Rb2AuTlF6 in Fm-3m by DFT-r2SCAN (remark: doubtful) => mean distance d_avg of the 6 nearest atoms from the Au site 2.343 Å